At the r²SCAN ΔSCF on r²SCAN+rVV10 geometries level, a Si atom (in a molecule with no bond to the surface; bonded to 2 N and 2 C) of intact adsorbed SiMe2(NMe2)2 on Ru(0001) fully covered with fcc-site H (coverage 0.99 per nm²) (remark: not checked against measurements; at best metastable, as a reacted form is lower) shows an initial-state part of the Si 2p3/2 shift (relative to Si bonded to 2 N and 2 C in gaseous SiMe2(NMe2)2, after adding the adsorbate-free surface's work function) of 1.15 eV.